Within LAK ΔSCF on r2SCAN geometries, an O atom (neighbours Ga at 1.86 Å (which has 4 O), In at 2.10 Å (5 O), In at 2.15 Å (5 O)) in a-InGaZnO4 model prepared by cooling at 270 K/ps (sample 1, generated by quenching, no defect introduced) (remark: not checked against measurements; a learned potential made the glass) is found to have an oxygen 1s core-level binding energy minus its mean value in the film without defects of -0.24 eV.